r2SCAN ΔSCF on r2SCAN+rVV10 geometries run on adsorbate-free Al(111), surface Al atom (bonded to 6 Al, and to C of the adsorbate; 0.6 Å above the adsorbate-free surface's top heavy atom) beside the adsorbed product of the step AlMe3 → AlMe2* + Me*, coverage = 0.91/nm2 (remark: its lab check passed, but had no case like this; the product may have lower forms) finished: Al 2p3/2 binding energy (referenced to the Fermi level, calibrated to one measured line) = 72.57 eV, EB(Al 2p3/2) − EB(substrate Al 2p3/2) = -0.08 eV, Al 2p3/2 BE shift from the substrate line (initial-state part only) = -0.17 eV, core-hole screening contribution to the Al 2p3/2 BE shift relative to the substrate signal = 0.09 eV
PBEsol ΔSCF on r2SCAN+rVV10 geometries run on AlN(0001) with 75% F coverage relative to the top-layer Al sites, surface Al atom (bonded to 3 N, and to Br of the adsorbate; 1.8 Å below the adsorbate-free surface's top heavy atom) beside intact adsorbed HBr, coverage = 1.00/nm2 (remark: its lab check passed, but had no case like this; the slab has an unscreened polarization field; the slab's own field lowers the top's lines by roughly 0.55 eV against the substrate's; its calibration, in a metal, may not carry over; at best metastable, as a reacted form is lower; a bond of the surface opens) finished: BE(Al 2p3/2) relative to E_vac of the surface prior to adsorption (single-line experimental calibration) = 80.14 eV
PBEsol ΔSCF on r2SCAN+rVV10 geometries run on hydroxylated α-Al₂O₃(0001) (15.3 bridging OH/nm²), Al atom (bonded to 3 O, and to O of the surface) of intact adsorbed Al(OMe)3, coverage = 0.73/nm2 (remark: its lab check passed, but had no case like this; its calibration, in a metal, may not carry over) finished: BE(Al 2p3/2) relative to E_vac of the surface prior to adsorption (single-line experimental calibration) = 78.19 eV